{"compound": "α-cristobalite SiO2(101) at a single-silanol coverage of 4.9 groups/nm²", "system": "etch step (*CH2)2(*O)SiF + HCl(g) → (*CH2)2SiClF + *OH (HCl breaking the Si-O back bond; CH2 in place of two of the site's O neighbours), supercell cross-section 1.63 nm²", "method": "HSE06-D3(BJ)//r2SCAN+rVV10 with a CCSD(T) cluster correction", "remark": "r2SCAN+rVV10 missed its lab check on barriers; a higher saddle may lie on the way; the saddle covers only a later part of the step; the saddle covers only part of the step", "E_act (adsorbed reactants → TS) [eV]": 2.22, "transition-state energy relative to the separated reactants [eV]": 1.73, "backward activation energy Ea,b [eV]": 1.19}
{"compound": "H-terminated Si0.5Ge0.5(100)-(2×1) surface with one H per dimer atom", "system": "etch step (*Ge)2GeF2 + HF(g) + H2O(g) → (*Ge)GeF3 + *GeH + H2O(g) (HF breaking the Ge-Ge back bond, with H2O as the proton's relay; once the site has reacted with 1 HF), 1.22 nm^2 surface supercell", "method": "HSE06-D3(BJ)//r2SCAN+rVV10", "remark": "r2SCAN+rVV10 missed its lab check on barriers; one random arrangement of the alloy", "E(TS) − E(adsorbed state) [eV]": 1.85, "transition-state energy relative to the separated reactants [eV]": 0.96, "energy barrier of the back reaction from the adsorbed products [eV]": 1.21}
{"compound": "Cu2O(100) with bridging OH at an areal density of 5.6/nm², standing in for copper's native oxide", "system": "reaction OH* + AcOH → OAc* + H2O (AcOH = acetic acid), simulation cell cross-section 1.43 nm²", "method": "HSE06-D3(BJ)//r2SCAN+rVV10", "remark": "r2SCAN+rVV10 missed its lab check on barriers", "surface reaction barrier starting from the adsorbed state [eV]": 0.49, "transition-state energy relative to the separated reactants [eV]": -0.40}
{"compound": "hydroxylated m-HfO2(-111), OH_t = 2.3 nm⁻² and OH_br = 2.3 nm⁻² (t = terminal, br = bridging)", "system": "reaction O-MoCl4* + H2O → O-MoCl3(OH)* + HCl (co-reactant's ligand exchange; following O-H* + MoCl5 → O-MoCl4* + HCl; the grafted Mo is bonded to two O of the surface), periodic surface cell, 1.31 nm²", "method": "r2SCAN+rVV10", "remark": "this method missed its lab check on barriers; a higher saddle may lie on the way; the barrier may be largely the molecule's release from another site", "barrier height referenced to the adsorbed state [eV]": 2.02, "transition-state energy relative to the separated reactants [eV]": 0.58, "reverse barrier height with respect to the products in their adsorbed state [eV]": 0.48}
{"compound": "4H-SiC(000-1) surface with each topmost C atom terminated by one H atom", "system": "etch step (*Si)3CH + H2O(g) → (*Si)3C(OH) + H2(g) (H2O replacing H), supercell cross-section 0.98 nm²", "method": "HSE06-D3(BJ)//r2SCAN+rVV10 with a ωB97M-V cluster correction", "remark": "r2SCAN+rVV10 missed its lab check on barriers; a lower path may exist; on the hexagonally stacked one of this polytype's two terraces", "E_act (adsorbed reactants → TS) [eV]": 4.84, "transition-state energy relative to the separated reactants [eV]": 4.69, "energy barrier for the back reaction from the adsorbed product complex [eV]": 3.24, "overall barrier height (greatest energy of any state above any preceding one, desorption steps included) [eV]": 4.84}
{"compound": "bare TiN(100) surface", "system": "reaction NMe3 → C3H8N* + H* (by C-H scission, on the surface's metal atoms; NMe3 = trimethylamine), simulation cell cross-section 1.16 nm²", "method": "optB88-vdW//r2SCAN+rVV10", "remark": "r2SCAN+rVV10 missed its lab check on barriers", "surface reaction barrier starting from the adsorbed state [eV]": 1.90, "transition-state energy relative to the separated reactants [eV]": 0.81}
{"compound": "clean (0001) facet of Ru", "system": "reaction Mo(MeCp)(CO)2(NO) → Mo(MeCp)(CO)(NO)* + CO* (Mo(MeCp)(CO)2(NO) = dicarbonyl(methylcyclopentadienyl)(nitrosyl)molybdenum), simulation cell cross-section 1.01 nm²", "method": "optB88-vdW//r2SCAN+rVV10", "remark": "r2SCAN+rVV10 missed its lab check on barriers; a structure isn't fully relaxed", "surface reaction barrier starting from the adsorbed state [eV]": 0.46, "transition-state energy relative to the separated reactants [eV]": -3.62}
{"compound": "amorphous Si3N4 surface terminated with 4.3 NH2 and 4.3 NH per nm²", "system": "etch step (*N)Si(OH)3 + H2O(g) → *NH + Si(OH)4(g) (H2O breaking the last Si-N back bond; once the site has reacted with 2 H2O), reacting Si initially has nearest neighbors O at 1.62, 1.64 and 1.64 Å and N at 1.75 Å and loses its bond to the one at 1.75 Å, 1.16 nm² cell", "method": "r2SCAN+rVV10", "remark": "this method missed its lab check on barriers; its edge-sharing tetrahedra may be unusually reactive; one patch of a glass that a learned potential made; one site of one small amorphous model; the surface is metastable, as it has a lower form", "E_act (adsorbed reactants → TS) [eV]": 1.57, "transition-state energy relative to the separated reactants [eV]": 1.06, "energy barrier for the back reaction from the adsorbed product complex [eV]": 2.21}